First-principles data

| formula | symmetry | system | functional | remark | result |
|---|---|---|---|---|---|
| YCuZnAl2 | I4mm | neutral Y interstitial, 25-atom cell | PBEsol | doubtful: the average over energy may be far from the value at the Fermi level itself, and can even change the other way | mean density of states in a window of roughly ±0.4 eV centred on E_F 0.385 states/eV per atom |
| Al7As5P2 | I-4m2, tetragonal | neutral Al vacancy (site 1 of 4), 70-atom supercell | r²SCAN+D4 | - | net spin magnetisation per cell 3 μB; largest local magnetic moment (spin contribution) 0.323 μB |